First-principles data

When a substitutional Si impurity at the C site (Si_C) (next to 6 Ti) in HfTiGaC (No. 164) (1/8 substitution) is calculated with hybrid DFT (HSE06), the N(E) within ~0.4 eV of EF is 0.288 states/eV per atom.

When a neutral Mg-on-Au antisite (site 1 of 2) in Mg2Sc2Au2AgZn (P-4m2) (32-atom cell) is calculated with hybrid DFT (HSE06), the N(E) within ~0.4 eV of EF is 0.425 states/eV per atom.

We ran HSE12s on a substitutional F impurity at the O site (F_O) (3-fold site) in SrCu2O3 (No. 65) (1/18 substitution) and found that its N(E) within ~0.4 eV of EF is 0.240 states/eV per atom.

We ran DFT (PBEsol) on a neutral Tl vacancy defect (Vac_Tl) (site 1 of 3) in Sr5Tl3 (No. 69) (supercell size: 32 atoms) and found that its N(E) within ~0.4 eV of EF is 1.111 states/eV per atom.

We ran BEEF-vdW on Re substituting for Nb in 1T-NbSe2 (P-3m1) (1 in 9) and found that its N(E) within ~0.4 eV of EF is 0.407 states/eV per atom.

When Pd23SiIn8 (I-4m2) is calculated with DFT (PBEsol), the N(E) within ~0.4 eV of EF is 0.458 states/eV per atom.

When La substituting for Ba in BaMg2Si2 (I4/mmm) (1 in 5) is calculated with OFR2, the N(E) within ~0.4 eV of EF is 0.339 states/eV per atom.

We ran r2SCAN+SOC on a neutral Sc-on-Pd antisite (Sc_Pd) in Sc4PdAu2Ga (No. 166) (supercell size: 32 atoms) and found that its N(E) within ~0.4 eV of EF is 0.797 states/eV per atom.

We ran DFT (PBEsol) on L12 TiPd3 (No. 221) (remark: doubtful: the average over energy may be far from the value at the Fermi level itself, and can even change the other way) and found that its N(E) within ~0.4 eV of EF is 0.871 states/eV per atom.

When a neutral Pt vacancy in Pt2PdAu9 (P4/mmm) (24-atom cell) is calculated with DFT (PBEsol), the N(E) within ~0.4 eV of EF is 0.391 states/eV per atom.

We ran DFT (r2SCAN) on Ga4AlN2P3 (R3m) and found that its N(E) within ~0.4 eV of EF is 0.049 states/eV per atom.

We ran r2SCAN+rVV10 on Mg2Pd5Au5 (C2/m) and found that its N(E) within ~0.4 eV of EF is 0.347 states/eV per atom.

We ran hybrid DFT (HSE06) on a neutral Pd vacancy (site 1 of 5) in ScNbPd14 (P4/mmm) (32-atom cell) and found that its N(E) within ~0.4 eV of EF is 0.651 states/eV per atom.

We ran DFT (LDA) on TaP (No. 11) and found that its N(E) within ~0.4 eV of EF is 0.452 states/eV per atom.

When a substitutional Al impurity at the Si site (Al_Si) (next to 2 Ni) in HfPt2NiSi4 (No. 6) (1/16 substitution) is calculated with hybrid DFT (HSE06), the N(E) within ~0.4 eV of EF is 0.258 states/eV per atom.

We ran optB88-vdW on a neutral Te-on-Hf antisite (Te_Hf) in HfZrCTe (No. 186) (supercell size: 32 atoms) and found that its N(E) within ~0.4 eV of EF is 0.290 states/eV per atom.

When a neutral Ti interstitial in TiWP2 (P-3m1) (36-atom cell) is calculated with BEEF-vdW, the N(E) within ~0.4 eV of EF is 0.484 states/eV per atom.

When a neutral La vacancy defect (Vac_La) (site 1 of 2) in La6NSe3S2 (No. 12) (supercell size: 36 atoms) is calculated with DFT (LDA), the N(E) within ~0.4 eV of EF is 0.375 states/eV per atom.

When a neutral Cu-on-Zr antisite in ZrCuSn (P31m) (27-atom cell) is calculated with DFT (r2SCAN), the N(E) within ~0.4 eV of EF is 0.408 states/eV per atom.

When Ca2Zn3Ga4Si (C222) is calculated with hybrid DFT (HSE06), the N(E) within ~0.4 eV of EF is 0.205 states/eV per atom.

We ran GAM on Ba2ZnAgPb2 (C2/m) and found that its N(E) within ~0.4 eV of EF is 0.711 states/eV per atom.

We ran hybrid DFT (HSE06) on Cl substituting for Te in Y2TeSe (P4mm) (1 in 8) and found that its N(E) within ~0.4 eV of EF is 0.384 states/eV per atom.

We ran DFT (PBEsol) on a neutral Sn vacancy defect (Vac_Sn) in BaNi2Sn2O7 (No. 139) (supercell size: 24 atoms) (remark: not the ground state) and found that its N(E) within ~0.4 eV of EF is 0.568 states/eV per atom, its total spin magnetic moment of the cell is 0.000 Bohr magnetons and its highest spin magnetic moment among all atomic sites is 0.000 Bohr magnetons.

We ran hybrid DFT (HSE06) on Hf3VC2As2 (No. 156) and found that its N(E) within ~0.4 eV of EF is 0.354 states/eV per atom.